Simulation summary

Within PBEsol+DMFT, the (010) surface of orthorhombic Pt3Ni4 (space group Immm) (5.4 Å thin film) is found to have a largest long-lived d-shell local moment in the paramagnetic state of 0.909 μ_B and an instantaneous d-shell moment (maximum over sites) of 1.087 μ_B.
Within r2SCAN, the (010) surface of monoclinic InAl2B2As5 (space group Cm) (7.5 Å thin film) is found to have a computed electronic band gap of 1.19 eV.